r2SCAN ΔSCF with a full core hole gives the mixed FSi–SiBr dimer structure (ε = +1.5%) a Si 2p shift of the right atom of 0.65 eV.
VASP (PBE, initial state) predicts that a surface with F–Si(CH₂)–O–Si–H dimers subjected to +1.5% strain has a Si 2p shift of the right atom of 0.43 eV.
VASP (PBE, initial state) predicts that Cl–Si–Si(O)–Cl dimers has a Si 2p shift of the right atom of 0.78 eV.
VASP (PBE, initial state) predicts that the HO–Si–CH₂–Si–CN surface dimer under −1% strain has a Si 2p shift of the right atom of 0.48 eV.
r2SCAN ΔSCF with a full core hole gives the H–Si–CH₂–Si–Cl surface dimer a Si 2p shift of the right atom of 1.21 eV.
VASP (PBE, half hole) predicts that the +1.5%-strained HS–Si–Si–CH₃ dimer configuration has a Si 2p shift of the right atom of 0.21 eV.
Quantum ESPRESSO (PBE, equivalent core) gives H–Si(O)(O)–CH2–Si–F dimers at −1% strain a Si 2p shift of the right atom of 1.59 eV.
VASP (PBE, initial state) gives F–Si(O)–S–Si–H dimers at +1% strain a Si 2p shift of the right atom of 0.13 eV.
VASP (PBE, half hole) predicts that HS–Si–Si(O)(O)–CH3 dimers at −0.5% strain has a Si 2p shift of the right atom of 2.31 eV.
Quantum ESPRESSO (PBE, equivalent core) predicts that F–Si–Si–Cl dimers at +1% strain has a Si 2p shift of the right atom of 0.67 eV.
VASP (PBE, initial state) gives Br–Si(O)–S–Si–H dimers at +1% strain a Si 2p shift of the right atom of 0.09 eV.